Simulation summary

## In4SSeTe2 in Cm, 2D form, 1 monolayer
r2SCAN+D3(BJ) results
remark: doubtful: it includes the strain energy of another functional's geometry
ΔHf: -0.49 eV per atom

## Re2WO9 in P-3m1
DFT-LDA results
ΔHf: -2.13 eV per atom

## Cd2Hg3MgTe6 in P3m1
PBEsol+D3(BJ) results
remark: doubtful: it includes the strain energy of another functional's geometry
ΔHf: -0.22 eV per atom

## PdPtTe4 in P2_1/c
DFT-LDA results
remark: doubtful: it includes the strain energy of another functional's geometry
ΔHf: -0.25 eV per atom

## NbO5Ta in P2/m
DFT (PBE) results
ΔHf: -2.73 eV per atom

## Hf2O12Si2SnZr in C2
DFT (r2SCAN) results
remark: doubtful: it includes the strain energy of another functional's geometry
ΔHf: -3.00 eV per atom

## PbTi3 in P6_3/mmc
DFT (PBE) results
remark: doubtful: it includes the strain energy of another functional's geometry
ΔHf: -0.03 eV per atom

## TiMo3C4 in P-6m2
MACE-MPA-0 (machine-learned potential) results
ΔHf: -0.11 eV per atom

## GeSi in Pmm2
DFT-LDA results
ΔHf: 0.02 eV per atom

## C2NbTa in P4/mmm
MACE-MPA-0 (machine-learned potential) results
ΔHf: -0.59 eV per atom

## BiCu4P3S4 in Pm
PET-MAD-S 1.6 (machine-learned potential) results
ΔHf: -0.25 eV per atom

## CoIP in Pca2_1, 2D form, 1 monolayer
DFT-LDA results
remark: doubtful: it includes the strain energy of another functional's geometry
ΔHf: -0.22 eV per atom